Simulation summary

compound; symmetry; case; functional; result
Mo12Ir2PtAl; Pmm2; neutral antisite Ir on the Mo sublattice (next to 4 Ir and 10 Mo), 32-atom supercell, elemental reference states; PBEsol; E_form -0.3 eV
RhCo; I41/amd; -; PBEsol; computed band-gap energy 0.0 eV